compound & functional & interface spacing [Å] \\
\hline
Nb(110) on olivine-structured BeAl$_2$O$_4$(100) & r²SCAN+rVV10 & 2.02 \\
Ni(001) on YOF(0001) (rhombohedral oxyfluoride structure) & r²SCAN+rVV10 & 2.09 \\
Ni(001) on K-terminated cubic perovskite-structured KMgF$_3$(001) & r²SCAN+rVV10 & 3.04 \\
CuZn(110) on scheelite-structured PbWO$_4$(001) & r²SCAN+rVV10 & 2.46 \\
TiAl(101) on fluorite-structured ThO$_2$(111) & r²SCAN+rVV10 & 1.41 \\
Ga(010) on B-type pentoxide-structured Ta$_2$O$_5$(100) & r²SCAN+rVV10 & 1.81 \\
Rh(111) on rhombohedral perovskite-structured LaAlO$_3$(10−14) & r²SCAN+rVV10 & 1.96 \\
TiN(001) on Zr-ended CaZrO3(010) (orthorhombic perovskite structure) & r²SCAN+rVV10 & 2.11 \\